Relaxed structures from a DFT study of Fe on Al's site at the Sb core of the 30° Shockley partial in AlSb (F-43m)

They can include metastable forms and reference structures, such as a clean host or a free molecule. Learned potentials proposed many of the starting structures, and made any amorphous part.

The defect in the dipole's cell (Al287FeSb288, net moment 3 μB), relaxed in r2SCAN:
576
Lattice="23.3494 -21.4254 1.0394 22.1577 21.4254 -0.9375 0 0 17.4789" pbc="T T T"
Sb 13.609 10.241 -0.41
Al 16.151 11.125 -0.269
Al 31.292 11.141 -0.324
Sb 18.719 6.671 -0.221
Sb 26.307 6.668 -0.18
Al 21.249 7.555 -0.182
Al 28.823 7.554 -0.237
Sb 21.226 10.232 -0.194
Sb 28.789 10.226 -0.239
Al 23.752 11.12 -0.186
Sb 16.182 13.809 -0.239
Al 18.722 14.695 -0.159
Al 26.275 14.69 -0.175
Al 26.382 3.996 -0.121
Sb 23.756 13.797 -0.145
Sb 18.792 17.373 -0.064
Sb 26.304 17.365 -0.088
Al 23.998 0.433 0.035
Al 21.331 18.282 -0.035
Sb 14.05 -0.547 0.083
Al 14.155 -3.192 0.339
Al 29.271 -3.118 0.25
Sb 34.465 -3.91 0.413
Al 11.682 -6.862 0.511
Al 34.444 -6.615 0.519
Sb 11.711 -4.235 0.531
Sb 9.135 -7.63 0.652
Al 6.65 -3.143 0.788
Al 37.025 -3.067 0.908
Sb 6.696 -0.453 0.954
Al 4.248 0.486 1.052
Sb 44.901 -0.462 1.17
Al 42.402 0.447 1.236
Sb 4.606 3.144 1.321
Sb 37.196 -0.407 1.371
Al 7.176 4.011 1.393
Sb 7.236 6.691 1.491
Al 37.578 4.08 1.618
Sb 37.619 6.741 1.661
Al 9.793 7.535 1.683
Sb 12.431 3.045 1.798
Sb 35.071 3.257 1.811
Al 32.585 7.619 1.808
Sb 32.566 10.279 1.837
Al 12.344 11.166 1.752
Al 14.953 3.987 1.931
Sb 14.904 6.67 1.854
Sb 30.092 6.678 1.94
Al 17.439 7.56 1.95
Sb 17.427 10.24 1.929
Al 30.157 4.002 2.004
Sb 22.519 6.667 2.011
Al 25.041 7.553 2.005
Sb 25.009 10.226 1.995
Al 19.96 11.125 1.988
Al 27.528 11.112 1.955
Sb 19.978 13.804 2.029
Sb 27.519 13.783 1.993
Al 22.506 14.696 2.05
Sb 10.415 -0.679 2.056
Sb 32.742 -0.453 2.117
Sb 20.062 3.109 2.055
Sb 27.651 3.107 2.067
Al 22.587 3.993 2.074
Sb 22.562 17.373 2.144
Al 25.086 18.282 2.123
Sb 25.301 -0.459 2.214
Al 12.817 0.411 2.236
Al 20.217 0.44 2.227
Al 27.812 0.435 2.177
Sb 17.703 -0.457 2.266
Sb 20.4 -18.297 2.398
Al 22.92 -17.39 2.359
Sb 22.991 -14.715 2.443
Al 22.991 -6.689 2.449
Sb 22.93 -4.015 2.373
Al 17.877 -3.127 2.407
Al 25.451 -3.13 2.377
Al 17.972 -13.805 2.509
Al 25.52 -13.823 2.451
Sb 17.977 -11.135 2.539
Sb 25.546 -11.146 2.482
Al 28.079 -10.26 2.526
Al 20.494 -10.249 2.487
Sb 20.472 -7.576 2.469
Sb 28.073 -7.582 2.497
Sb 15.388 -4.056 2.53
Sb 30.566 -4.012 2.476
Al 33.091 -3.077 2.53
Al 15.425 -6.722 2.567
Al 30.606 -6.689 2.577
Al 10.4 -3.288 2.648
Al 35.056 0.718 2.62
Sb 33.167 -11.189 2.679
Al 12.934 -10.289 2.683
Sb 12.92 -7.628 2.72
Sb 35.716 -7.559 2.735
Al 7.872 -6.758 2.852
Sb 7.884 -4.097 2.921
Al 38.265 -6.704 2.976
Al 8.154 0.454 3.032
Sb 38.325 -4.023 3.069
Al 40.888 -3.145 3.169
Sb 3.079 -0.461 3.246
Al 0.588 0.457 3.306
Sb 41.153 -0.475 3.402
Al 38.655 0.399 3.508
Sb 8.495 3.084 3.563
Sb 38.801 3.101 3.754
Al 11.08 3.898 3.918
Sb 11.074 6.606 3.902
Al 36.365 7.61 3.866
Al 33.868 4.178 4.007
Sb 33.827 6.817 4
Al 13.607 7.547 4.016
Sb 13.611 10.244 3.963
Al 31.308 11.138 4.043
Al 28.83 7.566 4.129
Sb 28.796 10.238 4.129
Al 16.15 11.133 4.102
Sb 16.173 13.818 4.136
Sb 16.249 3.107 4.161
Sb 31.425 3.106 4.176
Al 18.783 3.996 4.224
Al 26.382 3.996 4.245
Sb 18.719 6.672 4.151
Sb 26.315 6.67 4.186
Al 21.25 7.557 4.19
Sb 21.228 10.234 4.175
Al 23.754 11.124 4.184
Sb 23.766 13.802 4.223
Al 18.714 14.697 4.217
Al 26.288 14.696 4.194
Al 31.52 0.41 4.327
Sb 23.869 3.107 4.267
Sb 18.773 17.375 4.319
Sb 26.342 17.376 4.278
Al 21.31 18.28 4.342
Sb 21.526 -0.455 4.402
Sb 29.02 -0.461 4.407
Al 16.405 0.443 4.434
Al 24.032 0.437 4.386
Sb 24.163 -18.29 4.539
Al 21.661 -3.125 4.55
Al 19.144 -17.398 4.599
Al 26.7 -17.385 4.552
Sb 26.78 -14.708 4.64
Al 21.731 -13.822 4.636
Sb 24.259 -7.58 4.642
Sb 19.153 -4.021 4.588
Sb 26.731 -4.023 4.585
Al 29.256 -3.123 4.626
Sb 13.883 -0.475 4.56
Sb 19.212 -14.719 4.678
Al 29.321 -13.824 4.705
Sb 21.75 -11.145 4.669
Sb 29.359 -11.141 4.724
Al 16.722 -10.26 4.74
Al 24.274 -10.256 4.663
Sb 16.702 -7.594 4.735
Al 19.21 -6.693 4.657
Al 26.788 -6.697 4.668
Al 14.102 -3.143 4.69
Sb 14.214 -11.16 4.835
Al 31.902 -10.257 4.839
Sb 31.918 -7.56 4.784
Sb 34.484 -3.908 4.777
Al 11.629 -6.699 4.892
Al 34.452 -6.615 4.884
Sb 11.595 -4.006 4.915
Sb 9.131 -7.62 5.021
Al 6.71 -3.157 5.151
Al 35.114 0.717 5.237
Al 37.067 -3.1 5.257
Sb 6.965 -0.474 5.266
Al 4.442 0.455 5.388
Sb 44.821 -0.463 5.568
Al 42.324 0.449 5.643
Sb 37.43 -0.474 5.719
Sb 4.637 3.129 5.68
Al 7.195 4.005 5.742
Sb 7.247 6.687 5.848
Al 37.604 4.082 5.958
Sb 37.628 6.743 6.032
Al 9.796 7.545 6.049
Sb 35.114 3.234 6.136
Al 12.344 11.173 6.121
Sb 12.397 3.044 6.202
Sb 14.896 6.661 6.231
Al 32.579 7.629 6.212
Sb 32.566 10.287 6.221
Al 14.943 3.976 6.316
Al 30.147 4.008 6.341
Sb 30.087 6.684 6.309
Al 17.435 7.555 6.321
Sb 17.425 10.236 6.296
Al 27.53 11.11 6.326
Sb 20.08 3.114 6.425
Sb 27.642 3.108 6.436
Al 22.6 3.998 6.444
Sb 22.527 6.671 6.38
Al 25.048 7.555 6.371
Sb 25.012 10.228 6.364
Al 19.96 11.122 6.357
Sb 19.982 13.8 6.395
Sb 27.518 13.781 6.368
Al 22.51 14.696 6.415
Sb 32.959 -0.393 6.471
Sb 22.57 17.373 6.503
Al 25.094 18.286 6.479
Sb 17.764 -0.457 6.581
Sb 25.269 -0.462 6.601
Al 20.261 0.446 6.568
Al 27.769 0.435 6.576
Al 22.906 -17.389 6.733
Sb 22.927 -4.017 6.75
Sb 20.383 -18.296 6.772
Sb 22.986 -14.713 6.814
Al 25.513 -13.814 6.822
Sb 20.47 -7.576 6.846
Al 22.99 -6.69 6.823
Sb 30.59 -3.989 6.839
Al 17.882 -3.128 6.76
Al 25.446 -3.131 6.751
Al 12.67 0.427 6.803
Al 17.978 -13.803 6.88
Sb 17.979 -11.133 6.919
Sb 25.547 -11.137 6.851
Al 28.082 -10.25 6.898
Al 20.495 -10.248 6.861
Sb 28.082 -7.571 6.866
Al 15.428 -6.71 6.917
Al 30.618 -6.672 6.941
Sb 15.382 -4.038 6.858
Al 33.122 -3.043 6.886
Sb 33.168 -11.182 7.047
Al 12.936 -10.292 7.02
Sb 12.927 -7.632 7.02
Sb 35.712 -7.554 7.108
Al 7.871 -6.765 7.23
Al 10.38 -3.276 7.214
Sb 7.868 -4.105 7.325
Al 38.259 -6.698 7.357
Sb 38.307 -4.015 7.467
Sb 3.125 -0.454 7.542
Al 40.867 -3.134 7.553
Al 0.628 0.459 7.624
Al 8.008 0.485 7.573
Sb 10.378 -0.658 7.828
Sb 41.058 -0.457 7.826
Al 38.552 0.473 7.968
Sb 8.461 3.117 7.952
Sb 38.784 3.148 8.139
Al 36.362 7.619 8.234
Al 11.058 3.926 8.311
Sb 11.064 6.627 8.275
Sb 13.611 10.251 8.331
Al 33.866 4.059 8.35
Sb 33.852 6.73 8.359
Al 13.603 7.555 8.387
Al 31.295 11.143 8.416
Sb 16.276 3.115 8.531
Sb 31.39 3.135 8.534
Sb 18.73 6.684 8.52
Al 28.825 7.556 8.503
Sb 21.23 10.239 8.546
Sb 28.791 10.228 8.501
Al 16.154 11.131 8.471
Sb 16.184 13.813 8.502
Al 31.605 0.472 8.614
Sb 23.871 3.107 8.642
Al 18.8 4.011 8.591
Al 26.384 3.998 8.618
Sb 26.31 6.67 8.559
Al 21.259 7.564 8.558
Al 23.756 11.124 8.554
Sb 23.758 13.8 8.595
Al 18.724 14.698 8.581
Al 26.277 14.691 8.565
Sb 29.097 -0.451 8.741
Sb 18.794 17.375 8.677
Sb 26.305 17.366 8.651
Al 21.333 18.282 8.706
Sb 21.497 -0.452 8.787
Al 24.005 0.435 8.772
Al 16.578 0.457 8.774
Sb 24.173 -18.289 8.898
Al 26.709 -17.386 8.907
Al 21.649 -3.123 8.92
Sb 14.122 -0.48 8.879
Al 19.144 -17.394 8.978
Sb 26.783 -14.71 8.999
Al 21.732 -13.821 9.009
Sb 21.756 -11.144 9.039
Al 24.279 -10.253 9.035
Sb 24.267 -7.577 9.011
Al 19.197 -6.688 9.028
Al 26.795 -6.69 9.036
Sb 19.137 -4.015 8.958
Sb 26.742 -4.014 8.952
Al 29.271 -3.117 8.988
Sb 19.213 -14.716 9.052
Al 29.325 -13.831 9.066
Sb 29.359 -11.146 9.091
Al 16.707 -10.249 9.11
Sb 16.68 -7.575 9.108
Al 14.147 -3.16 9.056
Sb 14.191 -11.136 9.208
Al 31.898 -10.251 9.205
Sb 31.912 -7.557 9.154
Sb 34.465 -3.909 9.152
Al 11.689 -6.861 9.253
Al 34.445 -6.613 9.257
Sb 11.717 -4.231 9.27
Sb 9.139 -7.628 9.391
Al 6.651 -3.147 9.525
Al 37.025 -3.066 9.648
Sb 6.708 -0.455 9.691
Al 4.257 0.487 9.794
Sb 44.902 -0.462 9.913
Al 42.402 0.447 9.977
Sb 37.194 -0.406 10.11
Sb 4.606 3.146 10.058
Al 7.174 4.016 10.13
Sb 7.234 6.697 10.227
Al 37.578 4.08 10.358
Sb 37.62 6.742 10.401
Al 9.784 7.562 10.419
Al 32.586 7.624 10.549
Al 12.344 11.174 10.492
Sb 12.436 3.08 10.55
Sb 35.071 3.258 10.551
Sb 14.91 6.684 10.595
Sb 32.569 10.285 10.578
Al 14.966 4.005 10.678
Al 30.158 4.005 10.744
Sb 30.094 6.682 10.68
Al 17.446 7.569 10.691
Al 25.048 7.559 10.745
Sb 17.43 10.248 10.669
Sb 25.015 10.232 10.735
Al 19.964 11.13 10.728
Al 27.533 11.118 10.694
Sb 27.527 13.79 10.732
Sb 10.458 -0.657 10.757
Sb 20.077 3.117 10.799
Sb 27.652 3.108 10.807
Al 22.599 4.001 10.815
Sb 22.527 6.674 10.752
Sb 19.981 13.808 10.769
Al 22.51 14.699 10.79
Sb 32.74 -0.452 10.857
Al 27.813 0.436 10.917
Sb 22.566 17.376 10.886
Al 25.092 18.284 10.864
Sb 25.303 -0.458 10.954
Sb 17.751 -0.449 11.01
Al 20.25 0.448 10.971
Al 12.852 0.461 11.017
Sb 20.4 -18.298 11.137
Al 22.919 -17.39 11.099
Sb 22.931 -4.014 11.113
Al 17.882 -3.12 11.143
Al 25.452 -3.128 11.117
Sb 22.992 -14.715 11.183
Al 17.972 -13.804 11.249
Al 25.52 -13.822 11.191
Sb 25.547 -11.145 11.221
Al 20.495 -10.248 11.226
Sb 20.473 -7.575 11.208
Sb 28.073 -7.581 11.236
Al 22.993 -6.687 11.188
Sb 30.565 -4.01 11.216
Sb 17.979 -11.134 11.279
Al 28.08 -10.259 11.266
Al 15.42 -6.69 11.305
Al 30.606 -6.688 11.316
Sb 15.376 -4.01 11.265
Al 33.091 -3.077 11.269
Sb 33.163 -11.169 11.416
Al 12.936 -10.278 11.425
Al 10.411 -3.269 11.384
Al 35.054 0.719 11.359
Sb 12.923 -7.614 11.467
Sb 35.717 -7.554 11.475
Al 7.88 -6.749 11.591
Al 38.266 -6.701 11.716
Sb 7.896 -4.085 11.658
Sb 38.326 -4.021 11.809
Al 8.178 0.463 11.759
Al 40.888 -3.144 11.909
Sb 3.089 -0.459 11.987
Al 0.594 0.458 12.047
Sb 41.151 -0.474 12.142
Al 38.653 0.4 12.247
Sb 8.497 3.096 12.294
Sb 38.802 3.101 12.493
Sb 11.066 6.641 12.628
Al 36.366 7.613 12.606
Al 11.071 3.944 12.661
Al 33.868 4.18 12.746
Sb 33.828 6.82 12.739
Sb 13.612 10.251 12.702
Al 13.605 7.554 12.755
Al 16.151 11.136 12.842
Al 31.313 11.151 12.783
Sb 16.256 3.112 12.901
Sb 31.425 3.107 12.915
Sb 18.723 6.677 12.891
Sb 26.319 6.674 12.927
Al 21.253 7.561 12.93
Al 28.833 7.572 12.869
Sb 21.231 10.238 12.915
Sb 28.801 10.246 12.869
Al 23.758 11.128 12.924
Sb 16.174 13.821 12.876
Al 26.294 14.701 12.934
Sb 23.873 3.11 13.01
Al 18.788 4.002 12.964
Al 26.385 3.999 12.985
Sb 23.771 13.806 12.963
Al 18.715 14.698 12.957
Sb 26.353 17.381 13.019
Sb 29.02 -0.46 13.148
Al 24.04 0.439 13.131
Al 31.52 0.411 13.067
Sb 18.774 17.376 13.059
Al 21.311 18.281 13.081
Sb 21.537 -0.453 13.151
Al 16.42 0.442 13.154
Sb 24.164 -18.289 13.278
Al 19.145 -17.399 13.338
Al 26.701 -17.384 13.291
Sb 19.153 -4.018 13.326
Sb 26.731 -4.022 13.325
Al 21.662 -3.124 13.289
Sb 19.214 -14.719 13.417
Sb 26.781 -14.708 13.379
Al 21.732 -13.822 13.376
Al 29.321 -13.823 13.445
Sb 21.751 -11.145 13.408
Al 24.276 -10.255 13.403
Sb 24.26 -7.579 13.382
Al 19.212 -6.69 13.395
Al 26.788 -6.696 13.408
Al 14.107 -3.081 13.442
Al 29.257 -3.123 13.366
Sb 13.893 -0.399 13.352
Sb 29.359 -11.139 13.464
Al 16.721 -10.253 13.475
Sb 16.7 -7.583 13.466
Sb 31.917 -7.556 13.525
Sb 34.484 -3.906 13.517
Sb 14.214 -11.156 13.575
Al 31.9 -10.251 13.581
Al 11.633 -6.665 13.633
Al 34.451 -6.613 13.625
Sb 11.602 -3.962 13.663
Sb 9.139 -7.604 13.762
Al 6.723 -3.146 13.891
Al 37.066 -3.099 13.997
Sb 6.994 -0.466 14.003
Al 35.114 0.718 13.976
Al 4.461 0.455 14.126
Sb 44.822 -0.462 14.305
Al 42.323 0.45 14.382
Sb 4.638 3.13 14.418
Sb 37.429 -0.473 14.459
Al 7.195 4.003 14.481
Sb 7.248 6.686 14.587
Al 37.604 4.082 14.697
Sb 37.629 6.744 14.77
Al 9.796 7.547 14.792
Sb 12.352 3.002 14.874
Sb 35.115 3.235 14.875
Al 12.343 11.172 14.863
Al 14.898 3.943 15.041
Sb 14.884 6.642 14.965
Sb 30.087 6.685 15.049
Al 32.579 7.632 14.95
Sb 17.421 10.228 15.035
Sb 32.566 10.29 14.96
Al 30.147 4.009 15.081
Sb 22.527 6.672 15.12
Al 17.425 7.543 15.059
Al 25.049 7.557 15.111
Sb 25.015 10.231 15.104
Al 19.957 11.117 15.096
Al 27.534 11.118 15.065
Sb 19.981 13.797 15.134
Sb 27.527 13.792 15.108
Sb 32.959 -0.393 15.21
Sb 20.076 3.112 15.166
Sb 27.643 3.108 15.177
Al 22.598 3.997 15.184
Al 22.51 14.695 15.155
Sb 22.572 17.373 15.242
Al 25.097 18.287 15.217
Sb 17.757 -0.458 15.321
Sb 25.27 -0.462 15.346
Al 20.255 0.443 15.31
Al 27.77 0.435 15.318
Sb 20.384 -18.296 15.512
Al 22.908 -17.389 15.473
Sb 22.926 -4.017 15.489
Al 17.878 -3.128 15.498
Al 25.446 -3.131 15.491
Fe 12.63 0.447 15.544
Sb 22.987 -14.713 15.554
Al 17.978 -13.802 15.616
Al 25.514 -13.814 15.562
Sb 25.548 -11.138 15.591
Al 28.082 -10.251 15.639
Al 20.496 -10.247 15.599
Sb 20.47 -7.575 15.585
Sb 28.083 -7.571 15.606
Al 22.989 -6.69 15.562
Sb 15.378 -4.035 15.594
Sb 30.59 -3.989 15.58
Al 33.122 -3.043 15.626
Sb 17.979 -11.132 15.652
Al 15.428 -6.707 15.651
Al 30.618 -6.672 15.684
Sb 33.166 -11.18 15.79
Al 12.935 -10.285 15.758
Sb 12.925 -7.624 15.756
Sb 35.712 -7.554 15.848
Al 7.882 -6.743 15.97
Al 10.401 -3.209 15.969
Al 38.258 -6.698 16.098
Sb 7.89 -4.077 16.07
Sb 38.307 -4.015 16.206
Al 40.866 -3.134 16.292
Sb 3.128 -0.453 16.275
Al 8.032 0.473 16.328
Al 0.63 0.459 16.36
Sb 10.437 -0.588 16.622
Sb 41.058 -0.457 16.564
Al 38.552 0.474 16.707
Sb 8.453 3.113 16.691
Sb 38.785 3.149 16.878
Al 11.061 3.887 17.016
Sb 11.065 6.602 17.008
Al 36.362 7.618 16.972
Al 33.867 4.058 17.089
Sb 33.852 6.73 17.097
Al 13.598 7.542 17.123
Sb 16.246 3.089 17.257
Sb 31.39 3.135 17.273
Al 18.773 3.994 17.326
Al 31.606 0.472 17.354
Sb 23.866 3.104 17.382
Sb 21.487 -0.454 17.531
Sb 29.098 -0.451 17.482
Al 16.507 0.424 17.494
Sb 24.174 -18.289 17.638
Al 26.711 -17.388 17.647
Al 19.144 -17.393 17.717
Sb 26.785 -14.711 17.739
Al 21.732 -13.82 17.748
Sb 19.133 -4.016 17.698
Sb 26.742 -4.015 17.692
Al 21.646 -3.126 17.66
Sb 19.213 -14.715 17.79
Al 29.328 -13.835 17.807
Sb 21.755 -11.144 17.779
Sb 29.36 -11.149 17.832
Al 16.708 -10.254 17.845
Al 24.279 -10.253 17.774
Sb 16.681 -7.582 17.839
Sb 24.266 -7.577 17.751
Al 19.196 -6.689 17.768
Al 26.795 -6.69 17.776
Sb 14.191 -11.137 17.943
Sb 31.912 -7.561 17.896
Al 31.899 -10.257 17.95
